{"compound": "tetragonal PdRhLaSbAs(100) surface", "space_group": "P4/nmm, #129", "system": "13.4 Å film", "method": "DFT (r2SCAN)", "density of states within about 0.2 eV of the Fermi level [states/eV per atom]": 0.514}
{"compound": "orthorhombic Al3InPAs3", "space_group": "Pmm2, #25", "system": "Ga_Al center (site 3 of 3), 1 in 12", "method": "r²SCAN+D3(BJ)-ATM", "calculated widest gap near the Fermi level [eV]": 1.596, "calculated gap between filled and empty levels [eV]": 1.596}
{"compound": "ScGe", "system": "(001) film, about 10 Å thick", "method": "DFT (r2SCAN)", "work function [eV]": 2.8}
{"compound": "CdSn5Se6", "space_group": "C2/m", "system": "(010) surface, 6.3 Å film", "method": "DFT-PBEsol", "calculated band gap [eV]": 0.0}
{"compound": "orthorhombic NbHf2TiO8", "space_group": "Cmmm, #65", "system": "neutral V_O center (next to 2 Hf and 1 Nb), 24-atom cell", "method": "PBEsol+DMFT", "remark": "doubtful: the cell's symmetry or starting geometry may have kept it from a lower structure", "largest lasting moment of a d shell in the paramagnet [μB]": 0.933, "largest instantaneous moment of a d shell [μB]": 1.389}
{"compound": "rhombohedral Zn5Cd2BeTe8", "space_group": "R3m, #160", "system": "neutral Te_Cd center (site 2 of 2), 48-atom cell", "method": "hybrid DFT (HSE06)", "mean outward shift of the defect site's first shell of neighbours [Å]": 0.115, "largest shift of a host atom [Å]": 0.576}
{"compound": "monoclinic TaAs2", "space_group": "C2/m, #12", "system": "neutral P_i center, 36-atom cell", "method": "r²SCAN+D3(BJ)-ATM", "calculated gap between filled and empty levels [eV]": 0.000}
{"compound": "rhombohedral PtMg2Sr", "space_group": "R3m, #160", "method": "DFT (r2SCAN)", "volume [Å³ per atom]": 26}
{"compound": "WMoS2Se2", "space_group": "C2/m", "method": "SevenNet-l3i5+D3(BJ) (machine-learned potential)", "bulk modulus [GPa]": 59}
{"compound": "MgLa2IrO6", "space_group": "P21/c", "system": "(010) surface, 11.2 Å film", "method": "HISS", "calculated band gap [eV]": 2.4}
{"compound": "SrCuMnGe2", "space_group": "I-4m2", "method": "hybrid DFT (HSE06)", "density of states within about 0.2 eV of the Fermi level [states/eV per atom]": 0.163, "spin polarisation near the Fermi level [%]": 61.10, "largest spin moment on one atom [μB]": 4.020}
{"compound": "tetragonal AlCu3Ni4(100) surface", "space_group": "I4/mmm, #139", "system": "3.6 Å film", "method": "HSE12s", "work function [eV]": 4.8}
{"compound": "tetragonal CuRhTi", "space_group": "I4mm, #107", "method": "DFT (r2SCAN)", "energy of formation [eV per atom]": -0.5}
{"compound": "monoclinic InSc3Y2N6", "space_group": "P2/m, #10", "system": "As_N center (next to 4 Sc and 2 Y), 1 in 12", "method": "DFT-PBEsol", "substitution energy [eV]": 3.5}
{"compound": "trigonal NiTa2S4", "space_group": "P-3m1, #164", "system": "ultrathin sheet, 1 layer", "method": "v2-sregTM", "density of states within about 0.2 eV of the Fermi level [states/eV per atom]": 0.433, "spin polarisation near the Fermi level [%]": -4.00, "largest spin moment on one atom [μB]": 0.833}
{"compound": "monoclinic Cd4Y2Mg", "space_group": "C2/m, #12", "method": "DFT (r2SCAN)", "energy of formation [eV per atom]": -0.3}